First-principles data

PET-OMat-S (machine-learned potential) run on Fe2PdCu [P3m1] (remark: without LO-TO splitting) finished: maximum zone-center phonon frequency (no LO-TO splitting) = 262 cm^-1